DFT results

crystal	space group	system	theory	electron affinity [eV]
16H polytype of cadmium(II) iodide	P63mc	2D sheet, 1 layer	HSE12s	3.59